W2MoS4Te2, neutral Mo-on-Te antisite (next to 1 Mo and 2 W) in a sheet, 27-atom cell / HSE06 hybrid DFT / calculated widest gap near the Fermi level: 1.404 eV / calculated gap between filled and empty levels: 1.404 eV / net spin moment of the cell: 2 μB / largest spin moment on one atom: 1.987 μB
γ-Nb5Si3, substitutional W impurity at the Si site, W doping level: 16.7% / r2SCAN-L / density of states within about 0.4 eV of the Fermi level: 0.771 states/eV per atom
SrNiCu2Ga4 in R-3m, (10-10) surface, 3.6 Å film / r2SCAN meta-GGA / mean distance to the nearest neighbour: 2.455 Å / distance between the film's outermost nuclei: 4.777 Å / shortest distance between two atoms: 2.295 Å
LuTeH in P-6m2, (11-20) surface, 9.6 Å film / r2SCAN+D3(BJ)-ATM+SOC / calculated smallest direct gap: 1.675 eV
Pt4Pd3Ni in C2/m, neutral Ni-on-Pd antisite (next to 2 Ni, 2 Pd and 8 Pt), 32-atom cell, from the pure elements / r2SCAN meta-GGA / formation energy: -0.2 eV
V6Mo, (100) film, about 9 Å thick ({332} on the underlying cubic axes), with Nb for the outermost V / HSE06 hybrid DFT / work function: 3.6 eV
ZrNbW4 in F-43m, substitutional Sc impurity at the Zr site, 1-in-4 replacement / rev-vdW-DF2 (remark: doubtful: it includes the strain energy of another functional's geometry) / substitution energy: 0.1 eV
CuZnRhO4 in Imma, substitutional Cd impurity at the Zn site, 1-in-4 replacement / MACE-MPA-0 (machine-learned potential) / substitution energy: 0.8 eV
LiSbF6(10-10) in R-3, 4.5 Å slab / DFT (PBEsol) / surface energy: 1.3 J/m2
Pb2SeTe in C2/m / HSE06 hybrid DFT / shortest distance between two atoms: 3.053 Å
Y5ScIn2N2 in I4/mmm / PET-MAD-S 1.6 (machine-learned potential) / transverse speed of sound in a polycrystal: 3.238 km/s / elastic Debye temperature: 381.8 K
ordered SrGa1.5Al2.5 in C222, substitutional Ni impurity at the Al site (site 2 of 4), 1-in-15 replacement / HSE06 hybrid DFT / density of states within about 0.4 eV of the Fermi level: 0.205 states/eV per atom
RbMnCl2Br in I4/mcm, neutral Rb vacancy, calculated in a cell of 40 atoms / r2SCAN meta-GGA / mean outward shift of the defect site's first shell of neighbours: 0.039 Å / largest shift of a host atom: 0.135 Å
LaScNiS3 in P21/m, neutral S vacancy (6-fold site), vs. pure elements, 24 atoms/cell / PET-OMat-S (machine-learned potential) / formation energy: 4.0 eV
stannite Cu2ZnGeSe4, substitutional Hf impurity at the Cu site, 1-in-8 replacement / BEEF-vdW / calculated widest gap near the Fermi level: 0.405 eV / calculated gap between filled and empty levels: 0.000 eV; vs experiment: undoped Cu2ZnGeSe4 (phase not stated): band gap 1.63 eV (direct)
RuIr in I41/amd / DFT-LDA / density of states within about 0.2 eV of the Fermi level: 0.935 states/eV per atom / mean Fermi velocity: 6.463 10⁵ m/s